DFT results

[PBEsol] zincblende gallium nitride, -2.4% strain along [110], no Poisson relaxation: ε(0) = 10.1 [observed: unstrained GaN (zincblende, F-43m): static permittivity = 9.3]
[PBEsol] NaLiNb2S4 in P-3m1: ε(0) = 13.6